Compound, Symmetry, System, Theory, Result
Sn3Ge5Pb6, "Cm, no. 8", -, PET-MAD-S 1.6 (machine-learned potential), lowest zone-centre optic mode frequency (negative when imaginary) 16.14 1/cm
MgScInAl, "Pmmm, no. 47", -, PET-OMAD-S (machine-learned potential), isotropic shear modulus μ (Hill approximation) 43.02 GPa; modulus of elasticity (Hill average) 104.7 GPa; ν (Hill average) 0.216; polycrystalline longitudinal sound velocity 5.184 km s⁻¹; polycrystalline transverse sound velocity 3.118 km s⁻¹; Debye characteristic temperature from elastic data 379.5 K
FeCoPtNi, "Pmmm, no. 47", "ε = +1.5% along [010], all other strain components zero", PET-OMat-S (machine-learned potential), strain energy 2.241 meV/atom; uniaxial stress (tension positive) 3.802 GPa
TiMnTe4, "P-3m1, no. 164", (0001) plane strained biaxially by -1.5%, rev-vdW-DF2, strain component in the direction normal to (0001) 1.728 %
Mg3NbAu4, "P4/mmm, no. 123", "+2% (001) biaxial strain, out-of-plane dimension fixed", MS-PBEl, average DOS within approximately ±0.2 eV of the Fermi level 0.417 states/eV per atom; strain energy 9.308 meV/atom; mean biaxial stress (tension positive) 4.153 GPa
U3ReO12, "Im-3m, no. 229", (110) plane strained biaxially by +2.25%, TM, total magnetic moment per atom 0.06 μ_B/atom
Y6AgIn5, "Cmmm, no. 65", -, DFT (PBEsol), average DOS within approximately ±0.4 eV of the Fermi level 0.661 states/eV per atom
RuNiCu5Al, Pmm2, at 2 GPa, DFT (PBEsol), volume per atom 11.7 Å³/atom
La2RhCuB2N2, "P-4m2, no. 115", -, DFT (PBEsol), single-crystal elastic constant C33 262.0 GPa; single-crystal elastic constant C44 68.87 GPa; ν (Hill average) 0.312; polycrystalline longitudinal sound velocity 5.818 km s⁻¹; polycrystalline transverse sound velocity 3.040 km s⁻¹; Debye characteristic temperature from elastic data 426.4 K
Cd4S2SeTe, P3m1, "-3% uniaxial strain along [0001], other dimensions held", PBE0, computed minimum direct band gap 1.497 eV
carbon dioxide, "P4_2/mnm, no. 136", under 1.5 GPa pressure, HSE06+D3, lowest zone-centre optic mode frequency (negative when imaginary) 106.5 1/cm
Cr2Ir, "Cmcm, no. 63", -, MACE-MPA-0 (machine-learned potential), E_form -0.03 eV per atom